crystal & space group & system & theory & remark & result \\
\hline
delafossite AgAlO$_{2}$ & R$\bar{3}$m & - & LDA & doubtful & orientationally averaged effective hole mass (harmonic average) 1.128 m_0 \\
WAlO4 & C2/m & +2% biaxial strain in the (100) plane & GLLB-SC & doubtful & orientationally averaged effective hole mass (harmonic average) 7.182 m_0 \\
C3H6N6O5 & P21/c & - & TM & doubtful & orientationally averaged effective hole mass (harmonic average) 7.550 m_0 \\
PtSeO4 & Cmcm & at 7.5 GPa & LDA & doubtful & orientationally averaged effective hole mass (harmonic average) 1.649 m_0 \\
Li$_{5}$NBr$_{2}$ & Immm & - & PBEsol+D3(BJ) & doubtful & orientationally averaged effective hole mass (harmonic average) 4.073 m_0 \\
Y$_{4}$Hf$_{3}$Si$_{3}$O$_{18}$ & Cm & - & HSE06 & doubtful & orientationally averaged effective hole mass (harmonic average) 1.590 m_0 \\
N & P6$_{3}$/mmc & under an applied pressure of 1.5 GPa & LDA & doubtful & orientationally averaged effective hole mass (harmonic average) 2.287 m_0 \\
KAlSe$_{2}$ & I4/mcm & -2.4% (001) biaxial strain & HLE17 & doubtful & orientationally averaged effective hole mass (harmonic average) 1.416 m_0 \\
C6H2B2Cl2Te4 & P-1 & at 2 GPa & rVV10 & doubtful & orientationally averaged effective hole mass (harmonic average) 0.964 m_0 \\
Na$_{4}$CdAs$_{2}$ & R$\bar{3}$m & +2.4% (0001) biaxial strain & optB88-vdW & - & orientationally averaged effective hole mass (harmonic average) 0.629 m_0; elastic strain energy 5.212 meV/atom; average of the two in-plane principal stresses (tension taken as positive) 1.144 GPa \\
BaZnO$_{2}$ & P3$_{1}$21 & - & r²SCAN & - & orientationally averaged effective hole mass (harmonic average) 2.080 m_0 \\
Rb$_{2}$Ge$_{2}$Se$_{5}$ & P2$_{1}$/c & - & HSE06 & doubtful & orientationally averaged effective hole mass (harmonic average) 6.042 m_0 \\
Bi$_{3}$InS$_{6}$ & R$\bar{3}$m & ordered R$\bar{3}$m structure with 17% unlike-atom pairs & rev-vdW-DF2 & - & orientationally averaged effective hole mass (harmonic average) 0.426 m_0; total-energy difference E − E(ordered R3m) 0.649 meV/atom \\
SrTiO3 & P4mm & - & rev-vdW-DF2 & doubtful & orientationally averaged effective hole mass (harmonic average) 1.136 m_0 \\
tetragonal zircon BiVO4 & I41/amd & -2.4% biaxial strain in the (001) plane & r²SCAN & - & orientationally averaged effective hole mass (harmonic average) 0.690 m_0; elastic strain energy 11.78 meV/atom; average of the two in-plane principal stresses (tension taken as positive) -5.439 GPa \\
LaInS$_{2}$ & R$\bar{3}$m & - & r²SCAN & - & orientationally averaged effective hole mass (harmonic average) 0.392 m_0; modulus of rigidity (Hill average) 19.90 GPa; Young's modulus E in the Hill approximation 51.52 GPa; c$_{11}$ 74.92 GPa; c$_{12}$ 26.11 GPa \\
zinc-blende BeS & F$\bar{4}$3m & +2% (001) biaxial strain & r²SCAN & - & orientationally averaged effective hole mass (harmonic average) 0.489 m_0; elastic strain energy 5.974 meV/atom; average of the two in-plane principal stresses (tension taken as positive) 3.306 GPa \\
CTe$_{2}$ & Pnma & - & mBJ & - & orientationally averaged effective hole mass (harmonic average) 0.687 m_0 \\
CdBiAsO$_{5}$ & P$\bar{1}$ & +1.5% (001) biaxial strain & PBEsol & doubtful & orientationally averaged effective hole mass (harmonic average) 2.590 m_0 \\
Mg4S2SeTe & P4/mmm & - & HLE17 & doubtful & orientationally averaged effective hole mass (harmonic average) 0.572 m_0 \\
C$_{16}$H$_{6}$F$_{4}$N$_{2}$O$_{2}$ & P2$_{1}$/c & under an applied pressure of 4 GPa & r2SCAN+D3(BJ) & doubtful & orientationally averaged effective hole mass (harmonic average) 3.012 m_0 \\
Sn$_{3}$Si$_{2}$GeN$_{8}$ & Cm & under an applied pressure of 2.5 GPa & PBEsol & - & orientationally averaged effective hole mass (harmonic average) 0.685 m_0 \\
TiSrP2O8 & C2/c & - & PBEsol & doubtful & orientationally averaged effective hole mass (harmonic average) 4.327 m_0 \\
Cd$_{3}$Zn$_{3}$S$_{2}$Se$_{4}$ & P3m1 & - & TASK & - & orientationally averaged effective hole mass (harmonic average) 0.525 m_0 \\